DFT (r2SCAN) gives Er₃AsS₂ (Immm) a density of 8.31 g/cm³, an energy above competing phases of 2 meV/atom and a states at Fermi level of 0.35 per eV per atom.

hybrid DFT (HSE06) predicts that Pr₃ScO₆ (R3̄) has a density of 5.84 g/cm³ and an energy above competing phases of 19 meV/atom.

DFT (r2SCAN) predicts that DyAuTl2 (I4/mmm) has a density of 13.25 g/cm³, an energy above competing phases of 61 meV/atom and a states at Fermi level of 0.46 per eV per atom.

DFT (r2SCAN) gives Pt5ZnP (P4/mmm) a density of 16.96 g/cm³, an energy above competing phases of -44 meV/atom, a cohesive energy of 5.20 eV/atom and a states at Fermi level of 0.40 per eV per atom.

DFT (r2SCAN) gives Au3Cd5 (I4/mcm) a density of 12.10 g/cm³, an energy above competing phases of -1 meV/atom, a cohesive energy of 2.16 eV/atom and a states at Fermi level of 0.15 per eV per atom.

Experiment gives TiB (Pnma) a density of 4.565 g/cm³ (X-ray density) and a cohesive energy of 279 kcal/mol, or 6.05 eV per atom (298 K). DFT (r2SCAN) predicts that TiB (Pnma) has a density of 4.60 g/cm³, an energy above competing phases of -19 meV/atom, a cohesive energy of 6.33 eV/atom and a states at Fermi level of 0.45 per eV per atom.

r²SCAN+rVV10 gives La4BiTe7 (P-4m2) a density of 7.17 g/cm³, an energy above competing phases of 11 meV/atom, a cohesive energy of 4.68 eV/atom and a states at Fermi level of 0.18 per eV per atom.

DFT (r2SCAN) gives LaHo₃S₆ (P2₁/m) a density of 5.78 g/cm³ and an energy above competing phases of -13 meV/atom.

DFT (r2SCAN) predicts that PrGaTe2 (P21/m) has a density of 6.62 g/cm³ and an energy above competing phases of 40 meV/atom.

As measured, LaAlO3 (R-3c) has a density of 6.51 g/cm³ (pseudocubic perovskite, single crystal, 298 K). DFT (r2SCAN) predicts that rhombohedral LaAlO₃ has a density of 6.51 g/cm³, an energy above competing phases of -69 meV/atom and a cohesive energy of 6.83 eV/atom.

DFT (r2SCAN) predicts that LaPtSn (P-62m) has a density of 10.48 g/cm³, an energy above competing phases of -69 meV/atom, a cohesive energy of 5.45 eV/atom and a states at Fermi level of 0.27 per eV per atom.

DFT (r2SCAN) gives Ga2TiO5 (Cmcm) a density of 5.00 g/cm³, an energy above competing phases of 43 meV/atom and a cohesive energy of 5.58 eV/atom.

DFT (r2SCAN) gives Ba₂Nb₂O₇ (P1̄) a density of 4.82 g/cm³, an energy above competing phases of 100 meV/atom and a cohesive energy of 6.43 eV/atom.

DFT (r2SCAN) gives YP5O14 (Pnma) a density of 3.11 g/cm³, an energy above competing phases of -20 meV/atom and a cohesive energy of 5.58 eV/atom.

DFT (r2SCAN) predicts that Nb₃Pd (Cmmm) has a density of 9.35 g/cm³, an energy above competing phases of 16 meV/atom, a cohesive energy of 6.02 eV/atom and a states at Fermi level of 0.80 per eV per atom.

DFT (r2SCAN) gives YCo2B2 (I4/mmm) a density of 6.46 g/cm³, a cohesive energy of 5.72 eV/atom and a states at Fermi level of 0.298 per eV per atom.